DFT results

| crystal | space group | case | method | average Ga 2p3/2 core-electron binding energy (CEBE) in the core-hole approach [eV] | site-to-site spread in Ga 2p3/2 binding energy (max − min) [eV] |
|---|---|---|---|---|---|
| Ga3Al10O17 | C2/m | element: Ga | r2SCAN, with a core hole | 1118.26 | 1.71 |